Computed values

We ran r²SCAN+rVV10 on the reaction N-SiH2Cl* + H → N-SiHCl* + H2 (hydrogen abstraction by a radical; following N-H* + SiH2Cl2 → N-SiH2Cl* + HCl; the grafted Si is bonded to one NH of the surface) on β-phase Si₃N₄(0001) with surface group densities of 6.0 nm⁻² (NH₂) and 6.0 nm⁻² (NH) (1.50 nm² cell) and found that its QTAIM (Bader) charge of the reacting Si atom at the transition state is 2.92 e. When the etch step (*O)2SiF2 + CHF3(g) → (*O)SiF3 + *OCHF2 (CHF3 breaking the Si-O back bond; once the site has reacted with 1 HF) on α-cristobalite SiO₂(101) with a surface fluorine density of 4.9 nm⁻² (1.63 nm² cell) is calculated with r²SCAN+rVV10 (remark: charges from the smooth valence density), the net atomic charge of the reacting Si in the TS from Bader analysis is 3.29 e, the net atomic charge of the reacting O in the TS from Bader analysis is -1.54 e, the net atomic charge of the reacting C in the TS from Bader analysis is 1.66 e and the net atomic charge of the reacting F in the TS from Bader analysis is -0.83 e.